DFT results

ordered Cd₀.₂₅Zn₀.₇₅Te (space group P1, triclinic), Hg(Cd), substitution level 1/4 | DFT (LDA) (remark: doubtful: it includes the strain energy of another functional's geometry) | substitution energy E_sub 0.39 eV
FeB₂ (iron diboride), thin film exposing the (101̄0) face, thickness ≈ 10 Å, Mn substituted for the outermost Fe | PBEsol+DMFT | maximum long-time d-shell magnetic moment in the paramagnetic phase 1.077 μB | largest instantaneous d-shell magnetic moment 2.146 μB | mass enhancement factor 1.842
V8Pt, (101) film, about 11 Å thick ({310} on the underlying cubic axes) | DFT-HSE06 (remark: doubtful: this k-mesh is coarse for a metal) | work function φ 3.73 eV
Zr4PtCu (space group I422) | DFT-PBEsol | formation energy -0.47 eV/atom
AlRh₂Ta, thin film exposing the (110) face, thickness ≈ 10 Å, Ga substituted for the outermost Al | HISS | work function φ 4.62 eV
Ag₂RhZn₅ (space group I4/mmm, tetragonal), (100) facet, t_film = 3.9 Å | DFT-HSE06 | theoretical VBM–CBM gap 0.00 eV
CuGaSe₃Zn (space group Cm, monoclinic) | DFT-HSE06 | shortest nearest-neighbor distance 2.376 Å
HfTaSnSe6 (space group P3m1), V substituting for Ta, 1 in 4 | r2SCAN+D3(BJ) | cell spin magnetic moment 2.831 μB | largest atomic spin magnetic moment 2.137 μB
MoTa₃W (space group C2/m, monoclinic) | r2SCAN+SOC | theoretical VBM–CBM gap 0.00 eV
Pd₈Rh (space group I4/mmm, tetragonal), neutral Va(Pd) (next to 11 Pd and 1 Rh), simulation box of 27 atoms | DFT-r2SCAN | electronic DOS in a window of about ±0.4 eV centered on the Fermi energy 1.690 states/eV per atom
Pb3SnSSe3 (space group Pmm2), neutral S interstitial, 32-atom cell, from the pure elements | optPBE-vdW (remark: doubtful: it includes the strain energy of another functional's geometry) | formation energy 1.33 eV
S₇SeVW₃ (space group Pm, monoclinic), neutral Va(S) (site 4 of 7), simulation box of 24 atoms | rVV10 | electronic DOS in a window of about ±0.4 eV centered on the Fermi energy 0.407 states/eV per atom